Compound	Space group	System	Theory	Result	expt.
SrLaFe₂O₆	P4/mmm, no. 123	FM	r2SCAN	total magnetic moment per atom 0.88 μB per atom	-
Pd2Si	P63/mmc	-	r2SCAN	lattice parameter along the a axis 4.163 Å; c-axis length 5.659 Å; density ρ 9.422 g/cm3; avg. NN distance r_NN 2.532 Å; shortest Pd–X distance (X in the first shell) 2.403 Å; maximum distance from Pd to its first-shell neighbors 2.829 Å	Pd2Si (Fe2P type, P-62m): density 9.589 g/cm³ (X-ray density)